Q: What does ωB97M-V/SMD//B3LYP-D4 with no outer waters give for aqueous [Ag(C2H8N2)2]⁺ (roughly tetrahedral, singlet, ligand bound by 4 amine N; ligand, in any protonation state: ethylenediamine)?
A: The lowest Wiberg bond order from Ag to the ligand's amine N is 0.13 and the highest Wiberg bond order from Ag to the ligand's amine N is 0.15.